| Compound | Symmetry | Case | Theory | Result |
|---|---|---|---|---|
| B2 VRu | Pm-3m | indium substituting for vanadium (In_V), 1 out of 16 | DFT-r2SCAN | substitution energy E_sub 0.17 eV |
| RhNi3 | Pmmn | - | r2SCAN+rVV10 | magnetization M 0.87 μ_B/atom |